DFT results

Compound & Space group & System & Functional & Result \\
\hline
La3IrPd & P-1 & 193Ir Mössbauer spectrum & r2SCAN meta-GGA & quadrupole splitting (Ir) -6.33 mm/s; field gradient Vzz (Ir) -39.2 ×10²¹ V/m²; field gradient's asymmetry (Ir) 0.55 \\
CaPtSi2 & Cmcm & - & r2SCAN meta-GGA & field gradient Vzz (Pt) -19.2 ×10²¹ V/m²; field gradient's asymmetry (Pt) 0.67 \\